[PBEsol+DMFT at 600 K with a fixed double counting, paramagnetic] Ca2CuNiN2 in P42/mnm, double counting: fixed, bands: pbesol, kelvin: 600: band gap of the paramagnetic state from DMFT = 0.3 eV, maximum persistent local magnetic moment along one axis in the paramagnetic state (DMFT) = 0.78 μ_B, maximum DMFT instantaneous local moment √⟨m_z²⟩ = 1.09 μ_B
[r2SCAN meta-GGA] CuNiO3(11-20) slab in R-3, #148: work function φ = 6.44 eV